Simulation summary

Formula & Space group & Functional & Result \\
\hline
monoclinic Pd3S2 & C2/c, #15 & r²SCAN & Pd 4d orbital occupancy per atom 9.1; normalized first moment of the occupied Pd 4d projected density of states about EF -2.82 eV; S 3p orbital occupancy per atom 4.4; normalized first moment of the occupied S 3p projected density of states about EF -4.64 eV \\
NaInNpCl6 & P-31c & r2SCAN+U & Cl 3p orbital occupancy per atom 5.4; normalized first moment of the occupied Cl 3p projected density of states about the VBM -2.55 eV \\
MnPd4Cu2Te & R-3m & r²SCAN & Te 5s orbital occupancy per atom 1.7; normalized first moment of the occupied Te 5s projected density of states about EF -12.58 eV; Te 5p orbital occupancy per atom 4.2; normalized first moment of the occupied Te 5p projected density of states about EF -4.97 eV \\
C10H8Cl2N2OPb & C2 & r2SCAN+rVV10 & Cl 3p orbital occupancy per atom 5.5; normalized first moment of the occupied Cl 3p projected density of states about the VBM -1.75 eV \\
Ti4Ir2Cu3 & P-3m1 & r²SCAN & Ti 3d orbital occupancy per atom 2.9; normalized first moment of the occupied Ti 3d projected density of states about EF -2.36 eV; Ir 5d orbital occupancy per atom 8.0; normalized first moment of the occupied Ir 5d projected density of states about EF -3.74 eV; Cu 3d orbital occupancy per atom 9.7; normalized first moment of the occupied Cu 3d projected density of states about EF -3.36 eV \\
tetragonal Cs2SbI5 & I4mm, #107 & r2SCAN+rVV10 & Cs 5p orbital occupancy per atom 6.0; normalized first moment of the occupied Cs 5p projected density of states about the VBM -7.61 eV; Sb 5s orbital occupancy per atom 1.9; normalized first moment of the occupied Sb 5s projected density of states about the VBM -8.24 eV; Sb 5p orbital occupancy per atom 2.5; I 5p orbital occupancy per atom 5.4 \\
NbPd2Pt9 & P4/mmm & r²SCAN & Nb 4d orbital occupancy per atom 4.0; normalized first moment of the occupied Nb 4d projected density of states about EF -4.04 eV; Pd 4d orbital occupancy per atom 9.3; normalized first moment of the occupied Pd 4d projected density of states about EF -2.70 eV; Pt 5d orbital occupancy per atom 8.9; normalized first moment of the occupied Pt 5d projected density of states about EF -3.52 eV \\
K3TlMn2Br9 & P-3m1 & r2SCAN+U+rVV10 & K 3p orbital occupancy per atom 6.0; normalized first moment of the occupied K 3p projected density of states about EF -13.34 eV; Tl 6s orbital occupancy per atom 1.6; normalized first moment of the occupied Tl 6s projected density of states about EF -4.35 eV; Tl 6p orbital occupancy per atom 1.2; Mn 3d orbital occupancy per atom 5.2 \\
monoclinic PrLa2K3S6 & C2/m, #12 & r2SCAN+rVV10 & S 3p orbital occupancy per atom 4.9; normalized first moment of the occupied S 3p projected density of states about the VBM -1.02 eV \\
tetragonal Pt7MgSb2P2 & I4/mmm, #139 & r²SCAN & Pt 5d orbital occupancy per atom 8.9; normalized first moment of the occupied Pt 5d projected density of states about EF -3.55 eV; Sb 5s orbital occupancy per atom 1.8; normalized first moment of the occupied Sb 5s projected density of states about EF -9.38 eV; Sb 5p orbital occupancy per atom 3.1; normalized first moment of the occupied Sb 5p projected density of states about EF -3.64 eV \\
tetragonal Rh5Mg2B2As & P4/mbm, #127 & r²SCAN & Rh 4d orbital occupancy per atom 8.4; normalized first moment of the occupied Rh 4d projected density of states about EF -3.25 eV; B 2p orbital occupancy per atom 2.5; normalized first moment of the occupied B 2p projected density of states about EF -4.90 eV; As 4s orbital occupancy per atom 1.6; normalized first moment of the occupied As 4s projected density of states about EF -12.54 eV \\
trigonal SnPd3Sc2 & P-3m1, #164 & r²SCAN & Sc 3d orbital occupancy per atom 1.7; normalized first moment of the occupied Sc 3d projected density of states about EF -2.53 eV; Pd 4d orbital occupancy per atom 9.3; normalized first moment of the occupied Pd 4d projected density of states about EF -3.53 eV; Sn 5s orbital occupancy per atom 1.4; normalized first moment of the occupied Sn 5s projected density of states about EF -8.10 eV \\
tetragonal InNi7As2 & I4/mmm, #139 & r²SCAN & Ni 3d orbital occupancy per atom 8.9; normalized first moment of the occupied Ni 3d projected density of states about EF -1.98 eV; In 5s orbital occupancy per atom 1.3; normalized first moment of the occupied In 5s projected density of states about EF -6.92 eV; In 5p orbital occupancy per atom 2.6; normalized first moment of the occupied In 5p projected density of states about EF -3.88 eV \\
triclinic VSn2KF8 & P-1, #2 & r2SCAN+U+rVV10 & V 3d orbital occupancy per atom 2.9; normalized first moment of the occupied V 3d projected density of states about the VBM -2.30 eV; F 2p orbital occupancy per atom 5.6; normalized first moment of the occupied F 2p projected density of states about the VBM -4.83 eV \\
tetragonal NbSc3 & I4/mmm, #139 & r²SCAN & Sc 3d orbital occupancy per atom 1.8; normalized first moment of the occupied Sc 3d projected density of states about EF -1.19 eV; Nb 4d orbital occupancy per atom 4.7; normalized first moment of the occupied Nb 4d projected density of states about EF -1.09 eV \\
hexagonal Zr6SiTe2 & P-62m, #189 & r²SCAN & Zr 4d orbital occupancy per atom 3.3; normalized first moment of the occupied Zr 4d projected density of states about EF -2.10 eV; Si 3p orbital occupancy per atom 3.0; normalized first moment of the occupied Si 3p projected density of states about EF -3.26 eV; Te 5s orbital occupancy per atom 1.6; normalized first moment of the occupied Te 5s projected density of states about EF -13.37 eV \\
triclinic Cr4Si4O13 & P-1, #2 & r2SCAN+U & Cr 3d orbital occupancy per atom 4.2; normalized first moment of the occupied Cr 3d projected density of states about the VBM -2.61 eV; Si 3p orbital occupancy per atom 0.9; normalized first moment of the occupied Si 3p projected density of states about the VBM -6.79 eV; O 2p orbital occupancy per atom 5.1; normalized first moment of the occupied O 2p projected density of states about the VBM -5.16 eV \\
FeNi5Sb & P4/mmm & r²SCAN & Fe 3d orbital occupancy per atom 6.6; normalized first moment of the occupied Fe 3d projected density of states about EF -3.76 eV; Ni 3d orbital occupancy per atom 8.9; normalized first moment of the occupied Ni 3d projected density of states about EF -2.20 eV; Sb 5s orbital occupancy per atom 1.7; normalized first moment of the occupied Sb 5s projected density of states about EF -10.36 eV \\
hexagonal ZnAg3 & P63/mmc, #194 & r²SCAN & Ag 4d orbital occupancy per atom 9.9; normalized first moment of the occupied Ag 4d projected density of states about EF -5.02 eV; Zn 3d orbital occupancy per atom 10; normalized first moment of the occupied Zn 3d projected density of states about EF -7.68 eV \\
tetragonal FeMn2CaSr3O10 & I4mm, #107 & r2SCAN+U & Mn 3d orbital occupancy per atom 4.8; normalized first moment of the occupied Mn 3d projected density of states about EF -4.46 eV; Fe 3d orbital occupancy per atom 5.6; normalized first moment of the occupied Fe 3d projected density of states about EF -6.06 eV; O 2p orbital occupancy per atom 5.1; normalized first moment of the occupied O 2p projected density of states about EF -2.71 eV \\
tetragonal AgOsLa2C & P4/mmm, #123 & r²SCAN & Ag 4d orbital occupancy per atom 9.8; normalized first moment of the occupied Ag 4d projected density of states about EF -4.93 eV; C 2p orbital occupancy per atom 3.2; normalized first moment of the occupied C 2p projected density of states about EF -3.29 eV \\
monoclinic NpLi2K2S4 & C2/m, #12 & r²SCAN & K 3p orbital occupancy per atom 6.0; normalized first moment of the occupied K 3p projected density of states about the VBM -13.67 eV; Np 6d orbital occupancy per atom 2.3; Np 5f orbital occupancy per atom 3.9; normalized first moment of the occupied Np 5f projected density of states about the VBM -0.90 eV; S 3p orbital occupancy per atom 4.9 \\
orthorhombic UNiCaS3 & Cmcm, #63 & r²SCAN & Ni 3d orbital occupancy per atom 8.9; normalized first moment of the occupied Ni 3d projected density of states about the VBM -1.67 eV; U 6d orbital occupancy per atom 2.6; U 5f orbital occupancy per atom 3.0; normalized first moment of the occupied U 5f projected density of states about the VBM -0.95 eV; S 3p orbital occupancy per atom 4.7 \\
hexagonal Pd6YSi4 & P-6m2, #187 & r²SCAN & Y 4d orbital occupancy per atom 2.1; normalized first moment of the occupied Y 4d projected density of states about EF -2.98 eV; Pd 4d orbital occupancy per atom 9.2; normalized first moment of the occupied Pd 4d projected density of states about EF -4.25 eV; Si 3p orbital occupancy per atom 2.8; normalized first moment of the occupied Si 3p projected density of states about EF -4.36 eV \\
orthorhombic HfInCuS3 & Cmcm, #63 & r²SCAN & S 3p orbital occupancy per atom 4.7; normalized first moment of the occupied S 3p projected density of states about the VBM -3.59 eV \\
tetragonal RhBaPF & P4/nmm, #129 & r²SCAN & Ba 5p orbital occupancy per atom 5.9; normalized first moment of the occupied Ba 5p projected density of states about EF -13.85 eV; Rh 4d orbital occupancy per atom 8.3; normalized first moment of the occupied Rh 4d projected density of states about EF -3.67 eV; P 3p orbital occupancy per atom 3.8; normalized first moment of the occupied P 3p projected density of states about EF -4.36 eV \\
monoclinic PaYS4 & C2/m, #12 & r2SCAN+rVV10 & Y 4d orbital occupancy per atom 1.7; Pa 6d orbital occupancy per atom 2.7; Pa 5f orbital occupancy per atom 1.6; normalized first moment of the occupied Pa 5f projected density of states about the VBM -1.34 eV; S 3p orbital occupancy per atom 4.5; normalized first moment of the occupied S 3p projected density of states about the VBM -1.88 eV \\
AgPuTiS4 & Imma & r²SCAN & Ag 4d orbital occupancy per atom 9.8; normalized first moment of the occupied Ag 4d projected density of states about EF -4.03 eV; Pu 6d orbital occupancy per atom 2.2; Pu 5f orbital occupancy per atom 5.3; normalized first moment of the occupied Pu 5f projected density of states about EF -1.12 eV; Ti 3d orbital occupancy per atom 2.6 \\
monoclinic Ba2Nb6O21Te2 & C2/m, #12 & r²SCAN & Te 5p orbital occupancy per atom 1.9; normalized first moment of the occupied Te 5p projected density of states about the VBM -3.83 eV; O 2p orbital occupancy per atom 4.9; normalized first moment of the occupied O 2p projected density of states about the VBM -2.24 eV \\
triclinic C5H12Br3Cu2N & P-1, #2 & r2SCAN+rVV10 & N 2p orbital occupancy per atom 3.1; normalized first moment of the occupied N 2p projected density of states about the VBM -8.81 eV; H 1s orbital occupancy per atom 0.6; normalized first moment of the occupied H 1s projected density of states about the VBM -6.32 eV; Cu 3d orbital occupancy per atom 9.9; normalized first moment of the occupied Cu 3d projected density of states about the VBM -1.02 eV \\
Ti2CrAu & P4/mmm & r²SCAN & Ti 3d orbital occupancy per atom 2.9; normalized first moment of the occupied Ti 3d projected density of states about EF -1.73 eV; Cr 3d orbital occupancy per atom 5.3; normalized first moment of the occupied Cr 3d projected density of states about EF -1.54 eV; Au 5d orbital occupancy per atom 9.5; normalized first moment of the occupied Au 5d projected density of states about EF -5.55 eV \\
monoclinic FeYGe2O7 & C2/m, #12 & r2SCAN+U & Ge 4p orbital occupancy per atom 0.9; normalized first moment of the occupied Ge 4p projected density of states about the VBM -4.11 eV; O 2p orbital occupancy per atom 5.0; normalized first moment of the occupied O 2p projected density of states about the VBM -2.42 eV \\